Calculated properties

r2SCAN predicts that ordered S-for-Mo substitution (1 per 16 Mo sites) in Mo (space group Im-3m, cubic) (neutral Mo15S supercell, space group P4mm) (remark: good to about 1 Å³) has a misfit volume per S solute atom with respect to the pure host of -1.0 Å³.